{"formula": "Na2W2O7", "sg": "P21/c", "xc": "DFT-r2SCAN", "theoretical density [g/cm^3]": 5.85, "energy relative to competing phases [meV per atom]": 45, "atomization energy per atom [eV atom⁻¹]": 5.75}
{"formula": "In2Zr6P3Se6", "sg": "P6_3/m, no. 176", "xc": "DFT-r2SCAN", "theoretical density [g/cm^3]": 5.56, "energy relative to competing phases [meV per atom]": 4, "atomization energy per atom [eV atom⁻¹]": 5.17, "DOS(EF) [per eV per atom]": 0.32}
{"formula": "Na3Ti8N12", "sg": "P-3m1, no. 164", "xc": "DFT-r2SCAN", "theoretical density [g/cm^3]": 4.03, "energy relative to competing phases [meV per atom]": 79, "atomization energy per atom [eV atom⁻¹]": 5.71, "DOS(EF) [per eV per atom]": 0.26}
{"formula": "BeAl2Si34C36", "sg": "Cm, no. 8", "xc": "DFT-r2SCAN", "theoretical density [g/cm^3]": 3.19, "energy relative to competing phases [meV per atom]": 40, "atomization energy per atom [eV atom⁻¹]": 6.34}
{"formula": "Li2Ni31O32", "sg": "R-3m, no. 166", "xc": "DFT-r2SCAN", "theoretical density [g/cm^3]": 6.68, "energy relative to competing phases [meV per atom]": 25, "atomization energy per atom [eV atom⁻¹]": 4.85}
{"formula": "ZrAl2", "sg": "I41/amd", "xc": "DFT-r2SCAN", "theoretical density [g/cm^3]": 4.48, "DOS(EF) [per eV per atom]": 0.246, "measured": "ZrAl2 (P63/mmc): density 4.561 g/cm³ (X-ray density)"}
{"formula": "Li4Ba3Cu2Ge2SiS12", "sg": "C2, no. 5", "xc": "DFT-r2SCAN", "theoretical density [g/cm^3]": 3.49, "energy relative to competing phases [meV per atom]": 7}
{"formula": "Ag8Cu8Al15TcS32", "sg": "P-4, no. 81", "xc": "DFT-r2SCAN", "theoretical density [g/cm^3]": 3.82, "energy relative to competing phases [meV per atom]": 72, "atomization energy per atom [eV atom⁻¹]": 4.11}
{"formula": "Rb5CuPu6Cl36", "sg": "P3, no. 143", "xc": "r2SCAN+U", "theoretical density [g/cm^3]": 3.37, "energy relative to competing phases [meV per atom]": 77}
{"formula": "CaY2Rh2GeSi2", "sg": "Cmcm, no. 63", "xc": "DFT-r2SCAN", "theoretical density [g/cm^3]": 5.84, "energy relative to competing phases [meV per atom]": 47, "atomization energy per atom [eV atom⁻¹]": 5.31, "DOS(EF) [per eV per atom]": 0.50}
{"formula": "ZnIn8Al6SiP16", "sg": "P-4", "xc": "r2SCAN+rVV10", "theoretical density [g/cm^3]": 3.85, "energy relative to competing phases [meV per atom]": 17, "atomization energy per atom [eV atom⁻¹]": 3.83}
{"formula": "molybdenum dinitride (MoN2)", "sg": "R-3m, no. 166", "xc": "r2SCAN+rVV10", "theoretical density [g/cm^3]": 7.26, "energy relative to competing phases [meV per atom]": 281, "atomization energy per atom [eV atom⁻¹]": 5.40, "DOS(EF) [per eV per atom]": 0.32}
{"formula": "La4Ni2ThTe8", "sg": "I-4", "xc": "r2SCAN+rVV10", "theoretical density [g/cm^3]": 7.13, "energy relative to competing phases [meV per atom]": 85, "atomization energy per atom [eV atom⁻¹]": 5.01}
{"formula": "PbCe2ThGe4O16", "sg": "C222", "xc": "DFT-r2SCAN", "theoretical density [g/cm^3]": 6.47, "energy relative to competing phases [meV per atom]": 56, "atomization energy per atom [eV atom⁻¹]": 5.67}
{"formula": "VZn2Al", "sg": "P4/mmm, no. 123", "xc": "revTPSS", "theoretical density [g/cm^3]": 6.39, "DOS(EF) [per eV per atom]": 0.31}
{"formula": "Mg7MnGa8Al8O32", "sg": "C2, no. 5", "xc": "DFT-r2SCAN", "theoretical density [g/cm^3]": 4.62, "energy relative to competing phases [meV per atom]": 7, "atomization energy per atom [eV atom⁻¹]": 5.60}
{"formula": "Sr2IrO5", "sg": "R3, no. 146", "xc": "DFT-r2SCAN", "theoretical density [g/cm^3]": 6.54, "energy relative to competing phases [meV per atom]": 25, "atomization energy per atom [eV atom⁻¹]": 5.16}
{"formula": "ordered Mg0.4Zn0.6Te0.2S0.8", "sg": "R3m, no. 160", "xc": "DFT-r2SCAN", "theoretical density [g/cm^3]": 3.69, "energy relative to competing phases [meV per atom]": 67, "atomization energy per atom [eV atom⁻¹]": 3.29}
{"formula": "Na2Ni2Mo3O12", "sg": "P-1, no. 2", "xc": "r2SCAN+U", "theoretical density [g/cm^3]": 4.05, "energy relative to competing phases [meV per atom]": 25}
{"formula": "caesium thorate (Cs2ThO3)", "sg": "Cmcm, no. 63", "xc": "r2SCAN+rVV10", "theoretical density [g/cm^3]": 6.11, "energy relative to competing phases [meV per atom]": 75, "atomization energy per atom [eV atom⁻¹]": 5.43, "measured": "Cs2ThO3 (cubic): density 6.349 g/cm³ (theoretical (X-ray) density)"}
{"formula": "ordered Sr2Mg0.5Zn0.5Pt3F18", "sg": "P1, no. 1", "xc": "r2SCAN0", "theoretical density [g/cm^3]": 5.46, "energy relative to competing phases [meV per atom]": 30}
{"formula": "ScZr3Si4Te4", "sg": "P4mm, no. 99", "xc": "r2SCAN+rVV10", "theoretical density [g/cm^3]": 5.84, "energy relative to competing phases [meV per atom]": 61, "atomization energy per atom [eV atom⁻¹]": 5.18, "DOS(EF) [per eV per atom]": 0.27}
{"formula": "TiRu4Ga3", "sg": "I4/mmm, no. 139", "xc": "DFT-r2SCAN", "theoretical density [g/cm^3]": 10.04, "energy relative to competing phases [meV per atom]": -13, "atomization energy per atom [eV atom⁻¹]": 5.34, "DOS(EF) [per eV per atom]": 0.81}
{"formula": "hafnium nitride iodide (HfNI)", "sg": "R-3m, no. 166", "xc": "DFT-r2SCAN", "theoretical density [g/cm^3]": 8.25, "energy relative to competing phases [meV per atom]": 66, "atomization energy per atom [eV atom⁻¹]": 5.73}
{"formula": "osmium(IV) oxide (OsO2)", "sg": "P4_2/mnm, no. 136", "case": "spin-unpolarized", "xc": "DFT-r2SCAN", "theoretical density [g/cm^3]": 11.59, "atomization energy per atom [eV atom⁻¹]": 5.65, "DOS(EF) [per eV per atom]": 0.352, "measured": "OsO2 (P42/mnm): cohesive energy 5.47 eV per atom (heats of formation); OsO2 (rutile, P42/mnm): density 11.4 g/cm³"}
{"formula": "MnCo2Ir7", "sg": "Pm, no. 6", "xc": "DFT-r2SCAN", "theoretical density [g/cm^3]": 18.55, "energy relative to competing phases [meV per atom]": 50, "atomization energy per atom [eV atom⁻¹]": 6.32, "DOS(EF) [per eV per atom]": 0.85}
{"formula": "Mo9O23F8", "sg": "P1, no. 1", "xc": "r2SCAN+U+rVV10", "theoretical density [g/cm^3]": 3.98, "energy relative to competing phases [meV per atom]": 60}
{"formula": "Ag3Al2V3O12", "sg": "Ia-3d, no. 230", "xc": "r2SCAN+rVV10", "theoretical density [g/cm^3]": 5.28, "energy relative to competing phases [meV per atom]": 31, "atomization energy per atom [eV atom⁻¹]": 5.52}
{"formula": "KZr16Ge16Sb8Te8", "sg": "Cmmm, no. 65", "case": "spin-unpolarized", "xc": "r2SCAN+rVV10", "theoretical density [g/cm^3]": 6.59, "atomization energy per atom [eV atom⁻¹]": 4.97, "DOS(EF) [per eV per atom]": 0.229}
{"formula": "Li2FeCrO4", "sg": "Imma, no. 74", "xc": "r2SCAN+U", "theoretical density [g/cm^3]": 4.33, "energy relative to competing phases [meV per atom]": 14}
{"formula": "ordered PdIn0.5Al0.5", "sg": "P6_3/mmc, no. 194", "xc": "DFT-r2SCAN", "theoretical density [g/cm^3]": 8.73, "energy relative to competing phases [meV per atom]": 66, "atomization energy per atom [eV atom⁻¹]": 4.23, "DOS(EF) [per eV per atom]": 0.30}
{"formula": "anticotunnite dilithium oxide", "xc": "DFT-r2SCAN", "theoretical density [g/cm^3]": 2.19, "energy relative to competing phases [meV per atom]": 89, "atomization energy per atom [eV atom⁻¹]": 3.89, "measured": "Li2O (Fm-3m): density 2013 kg/m³ (298 K); Li2O (antifluorite, Fm-3m): cohesive energy 279.5 kcal/mol"}